DFT results

According to PBEsol, MgNi3S4 [P-43m] (+1.5% shear strain between [001] and [110]) has a lowest optical phonon at the zone centre (negative if imaginary) of 99.31 cm⁻¹.
At the r2SCAN level, Mg2SSe [I-42d] (-1% biaxial strain in the (001) plane) shows a lowest optical phonon at the zone centre (negative if imaginary) of 95.02 cm⁻¹, a mean lattice thermal conductivity at 300 K of 14.17 W/(m K), a lattice thermal conductivity across the c axis at 300 K of 14.04 W/(m K), a lattice thermal conductivity along the c axis at 300 K of 14.44 W/(m K) and a mean lattice thermal conductivity at 300 K with a single isotope of each element of 14.92 W/(m K).
At the r2SCAN level, BaPtInSn2 [Imm2] (-1.6% biaxial strain in the (001) plane) shows a lowest optical phonon at the zone centre (negative if imaginary) of 50.97 cm⁻¹.
At the PET-OMAD-S (machine-learned potential) level, MgLa2GeO6 [R-3] shows a lowest optical phonon at the zone centre (negative if imaginary) of 101.3 cm⁻¹.
At the PET-OMAD-S (machine-learned potential) level, Ba2CN2Cl2 [C2/m] shows a lowest optical phonon at the zone centre (negative if imaginary) of 62.69 cm⁻¹, a mean lattice thermal conductivity at 300 K of 2.855 W/(m K) and a mean lattice thermal conductivity at 300 K with a single isotope of each element of 2.868 W/(m K).
According to HSE12s, Ni2ZrP2 [I4/mmm, no. 139] (+1% biaxial strain in the (100) plane) has a lowest optical phonon at the zone centre (negative if imaginary) of 143.0 cm⁻¹.
At the Stillinger-Weber (force field) level, Cd2ZnS3 [P63mc] shows a lowest optical phonon at the zone centre (negative if imaginary) of 41.14 cm⁻¹.
According to PBEsol, HgCdSTe [R3m, no. 160] (-2.4% biaxial strain in the (10-10) plane) has a lowest optical phonon at the zone centre (negative if imaginary) of 12.80 cm⁻¹.